First-principles data

Q: What does r²SCAN+rVV10 give for (0001)-oriented WZ Al₀.₆₇Sc₀.₃₃N between two shorted SrMoO₃(001) electrodes terminated by MoO₂ planes (8 cation planes thick, ordered alloy with zigzag chains of the rarer cation, cubic perovskite SrMoO3 strained to fit the film, single domain, polarity named as it started, at the interface that the polarization points away from) (remark: not checked against measurements; the film didn't stay uniform, so its phase and any polarization are only the starting ones; an electrode reconstructed; an interface reacted)?
A: The areal density of contacts from the film's Sc to the electrode's O is 4.8 per nm², the shortest length of contacts from the film's Sc to the electrode's O is 2.05 Å, the mean length of contacts from the film's Sc to the electrode's O is 2.36 Å, the areal density of contacts from the film's N to the electrode's Sr is 2.4 per nm², the shortest length of contacts from the film's N to the electrode's Sr is 2.86 Å and the mean length of contacts from the film's N to the electrode's Sr is 2.91 Å.

Q: What does rev-vdW-DF2 give for a supported Ta_3 cluster on bare m-HfO₂(1̄11) (lowest form found, unreacted with the surface) (remark: the same calculation in r2SCAN+rVV10 missed its lab check; rests on an intact structure that is metastable against reacting with the surface)?
A: The binding energy per atom against isolated adatoms (positive if bound) is 2.10 eV and the energy to detach one atom as an isolated adatom is 3.72 eV.

Task: estimate the harmonic transition-state theory on RPBE//rev-vdW-DF2 result for the elementary step SiF₃I* → SiF₂I* + F* on the Si-terminated (011) surface of PtSi (axes b < a < c) (remark: further bonds break past the saddle; the reactant is unbound in this method, so this means little).
Answer: log10 of the forward rate constant in s⁻¹ (200 °C) 2.2, log10 of the forward rate constant in s⁻¹ (300 °C) 4.1 and log10 of the forward rate constant in s⁻¹ (400 °C) 5.4

Q: What does r²SCAN+rVV10 give for the reaction Ge2H6 → GeH2(GeH3)* + H* (opening one of the surface's Si-Si bonds) on Si(100)-(2×1):Cl with one Cl per dimer atom (1.18 nm² cell) (remark: not checked against measurements)?
A: The reaction energy (from the separated reactants to the adsorbed products) is 0.52 eV.

Q: What does r²SCAN+rVV10 give for an isolated Rh atom on Ru(0001) precovered with 1 ML of fcc-site H (remark: it has partly or wholly broken a bond of the surface)?
A: The distance to the nearest H atom (at the easiest hop's saddle) is 1.54 Å, the height above the clean surface's outermost atom (at the easiest hop's saddle) is 1.08 Å, the Bader charge (at the easiest hop's saddle) is 0.01 e and the magnitude of its Hirshfeld spin moment (at the easiest hop's saddle) is 0.00 μB.

Q: What does DFT-LDA give for wurtzite AlN with Y on 16.7% of the cation sites, with the dopants filling adjacent basal planes in turn (stress-free, Al40Y8N48 cell, single domain) (remark: not checked against measurements)?
A: The elastic constant C11 is 312 GPa, the elastic constant C12 is 124 GPa, the elastic constant C13 is 119 GPa, the elastic constant C33 is 301 GPa and the elastic constant C44 is 51 GPa.

Task: estimate the rev-vdW-DF2 result for scission of HCO* into CH* and O* on the (100) face of the δ phase of Ni₂Si terminated by Ni (axes b < a < c) (remark: not checked against measurements).
Answer: reaction energy (each species adsorbed separately) -0.14 eV

Q: What does r²SCAN+rVV10 give for Nb single atom on defective free-standing graphene with one C vacancy (where it lands) (remark: this method missed its lab check)?
A: The distance from the sheet's mid-plane is 1.48 Å.

Task: estimate the HSE06 hybrid DFT result for a copper interstitial defect in alpha-quartz silica (charge 0, spin 1/2, about C2 symmetry, nucleus: O with 2 Si at 1.60 to 1.71 Å, 2.5 Å from the atom with the most spin, mean of 2 alike) (remark: this charge is never the stable one).
Answer: net p spin on the atom (in its PAW sphere) 0.112 electrons

Q: What does r2SCAN meta-GGA give for an In atom (bonded to 5 O; 2.23 Å from the defect) at an O vacancy (charge +2; the missing O was bonded to 3 In; nearest metals In at 2.2 Å, In at 2.2 Å, In at 2.7 Å, In at 3.4 Å and In at 3.6 Å) in amorphous indium gallium zinc oxide with an atomic ratio of In:Ga:Zn = 3:1:1 (remark: not checked against measurements; a learned potential made the glass; includes a lasting rearrangement of the glass; without the cell's charged background, about 0.2 eV higher per unit of positive charge; with the core hole its sign may differ)?
A: The initial-state In 1s binding-energy shift (relative to its element's mean in the defect-free film) is 0.14 eV and the initial-state In 1s binding-energy shift (relative to the same atom without the defect) is 0.12 eV.

Q: What does B2GP-PLYP-D3(BJ)//ωB97X-D3(BJ) give for gaseous W(NH2)3 (name: triamidotungsten) (remark: not checked against measurements)?
A: The vertical ionization energy is 7.28 eV.

Q: What does ωB97M-V/SMD//B3LYP-D4 give for the aqueous cleavage of the Si-O bond of SiH-O at a corner of the cage Si4O6, whose other corners bear H (a cluster model of hydrogen silsesquioxane) by water (helped by H3PO4) (3 further explicit waters, etchant at 1 mol/L, associative path) (remark: this method missed its lab check)?
A: The Gibbs energy of the reactant complex relative to the separated reactants (25 °C) is 30.4 kJ/mol, the Gibbs energy of the first transition state relative to the separated reactants (Si-O forms, 25 °C) is 37.1 kJ/mol, the Gibbs energy of the first intermediate relative to the separated reactants (adduct, 25 °C) is 27.7 kJ/mol, the Gibbs energy of the second transition state relative to the separated reactants (Si-O forms, 25 °C) is 54.4 kJ/mol, the Gibbs energy of the second intermediate relative to the separated reactants (adduct, 25 °C) is 47.0 kJ/mol and the Gibbs energy of the third transition state relative to the separated reactants (Si-O breaks, 25 °C) is 55.3 kJ/mol.

Q: What does r²SCAN+rVV10 give for an isolated slab of 6 cation layers cleaved from bulk brookite TiO₂ parallel to (001) (indexed on a 9.2 × 5.4 × 5.1 Å cell, with 1 H2O taken up on each face per 50 Å² cell) (remark: not checked against measurements)?
A: The mean bond length in cation layer 1 (counted from the surface, mean of both faces) is 1.887 Å, the mean bond length in cation layer 2 (counted from the surface, mean of both faces) is 1.938 Å and the mean bond length in cation layer 3 (counted from the surface, mean of both faces) is 1.942 Å.

Q: What does TASK give for an O vacancy with added NH near the interface of Si4O5N2 on Si(001) (0.3 Å into the amorphous Si4O5N2 from interface 1) (remark: one site in one model; a metastable level in HSE06; the passivant doesn't stay bonded at the defect; its rebonding leaves an atom further out short of a bond; the same calculation in HSE06 missed its lab check)?
A: The transition level above valence band of Si (-1/-2) is 0.90 eV.

Task: estimate the r2SCAN meta-GGA result for an In atom (bonded to 4 O at 2.03 to 2.13 Å) in low-density a-InGaZnO₄ (ρ = 5.24 g/cm³) (defect-free, quenched sample 2) (remark: such values missed their lab check, which had only other elements; a learned potential made the glass).
Answer: quadrupole coupling C_Q of ¹¹⁵In 221 MHz and field-gradient asymmetry η 0.71

Q: What does r²SCAN+rVV10//rev-vdW-DF2 give for the reaction Al(CH3CH(CH2)CH3)* + H* → Al* + CH3CH(CH3)CH3* on Al-terminated γ-TiAl(110) (remark: the same calculation in rev-vdW-DF2 missed its lab check; the slab's lower magnetic state isn't used)?
A: The activation barrier from the separately adsorbed reactants is 2.30 eV.